First-principles data

When NH3* dissociation to NH2* + H* on CO/Mo(321) with 9.0 CO species/nm² (1.11 nm² of surface per periodic cell) is calculated with harmonic transition-state theory on RPBE//rev-vdW-DF2 (remark: the layer has a lower arrangement that the search missed; the search may have missed a lower arrangement of the layer; any barrier to entering the layer is left out), the base-10 logarithm of the reaction probability per incident gas molecule at 300 °C, if not blocked by the layer is -11.3. When the reaction Rh(C2H4)2(acac)* → Rh(CH3C(O)CHC(CH2)O)(C2H4)2* + H* on Rh(211) precovered with 1.7 acac per nm² (1.78 nm² cell, acac: acetylacetonate) is calculated with harmonic transition-state theory on RPBE//rev-vdW-DF2 (remark: any barrier to entering the layer is left out; may be too fast, as any rise to the separated fragments isn't counted), the base-10 logarithm of the reaction probability per incident gas molecule at 300 °C, if not blocked by the layer is -30.2. We ran harmonic transition-state theory on optB88-vdW//rev-vdW-DF2 on the elementary step RuOF4* → RuF4* + O* on Si-covered Ru(0001) with 11.8 preadsorbed Si atoms per nm² (1.02 nm² of surface per periodic cell) (remark: the same calculation in rev-vdW-DF2 missed its lab check on clean surfaces' barriers; the layer has a lower arrangement that the search missed; the surface itself rearranges; no saddle was found on the path; may be too fast, as any rise to the separated fragments isn't counted; further bonds break past the saddle) and found that its common logarithm of the reaction probability per molecule striking the surface from the gas at 300 °C is 0.0. We ran harmonic transition-state theory on r²SCAN+rVV10//rev-vdW-DF2 on the elementary step CH3OH* → CH2OH* + H* on F-covered Ir(211) with 12.8 preadsorbed F atoms per nm² (1.09 nm² of surface per periodic cell) (remark: the same calculation in rev-vdW-DF2 missed its lab check on clean surfaces' barriers; any barrier to entering the layer is left out) and found that its base-10 logarithm of the reaction probability per incident gas molecule at 300 °C, if not blocked by the layer is 0.0.